First-principles data

| compound | symmetry | theory | volume [Å³ per atom] |
|---|---|---|---|
| AgPbZn2As3O12 | C2/c | DFT (r2SCAN) | 13.2 |